First-principles data

According to LAK on r2SCAN geometries, a Zn atom (bonded to 4 O; 3.78 Å from the defect) at interstitial H (charge -1; as a hydroxyl; nearest metals Ga at 2.4 Å, In at 2.6 Å, Ga at 2.7 Å, Zn at 2.8 Å and In at 3.3 Å) in non-crystalline InGaZnO4 (remark: such values missed their lab check; a learned potential made the glass; it may ionize in a larger cell; metals trap two of the electrons, and in HSE06 such forms are almost never as stable as charge +1) has a C_Q(⁶⁷Zn) of 29.2 MHz.